Computed values

HfZrN<sub>2</sub> (010) (C2/m), 4.8 Å film by GGA-PBEsol => work function 3.5 eV
Pd (Fm-3m), (001) surface, 11.7 Å film by GGA-PBE => work function 5.1 eV; vs measured: Pd (Fm-3m): work function = 5.12 eV (given as chemical potential of solid metal)
Ir<sub>3</sub>Pt (010) (Pmmn), 7.7 Å film by GGA-PBEsol => work function 5.7 eV
FeCoB<sub>2</sub> (010) (Pmc2<sub>1</sub>), 11.7 Å film by GGA-PBEsol => work function 4.8 eV
TiSi (100) (Cmmm), 9.1 Å film by DFT-LDA => work function 4.1 eV
face-centered cubic Ru (111), 8.8 Å film by r2SCAN meta-GGA => work function 4.9 eV; vs measured: Ru (P63/mmc): work function = 4.52 eV (mean of literature values, surface cleanliness less certain)
IrPtSi<sub>2</sub> (001) (P2<sub>1</sub>/m), 12.1 Å film by GGA-PBEsol => work function 4.7 eV
Ta (111) (Im-3m), 10.4 Å film by GGA-PBE => work function 3.9 eV; vs measured: work function = 4 eV (single crystal, (111) face, linear temperature fit extrapolated to 0 K, thermionic emission)
Fe2P-type Pd<sub>2</sub>Si (10-10), 16.7 Å film by r2SCAN meta-GGA => work function 4.7 eV; vs measured: Pd2Si (P-62m): work function = 5.1 eV (approximate mid-value of reported values)
MgFeF4 (Cmmm), (010) surface, 6.8 Å film by GGA-PBEsol => work function 4.6 eV
GaAl<sub>5</sub> (100) (C2/m), 12.1 Å film by GGA-PBE => work function 4.4 eV
rock-salt ZrN (001) (Fm-3m), 11.4 Å film by r2SCAN meta-GGA (remark: doubtful) => work function 2.1 eV; vs measured: ZrN (Fm-3m): work function = 3.9 eV
TiVSi<sub>2</sub> (010) (Cmmm), 4.2 Å film by GGA-PBE => work function 3.9 eV
TiAl2, (010) film, about 12 Å thick, with Ir for the outermost Al by r²SCAN+rVV10 => work function 4.3 eV
AuIn<sub>4</sub> (110) (Ccce), 5.7 Å film by GGA-PBEsol => work function 4.0 eV
Pd<sub>2</sub>GeSi (100) (Pmn2<sub>1</sub>), 3.5 Å film by GGA-PBE => work function 4.5 eV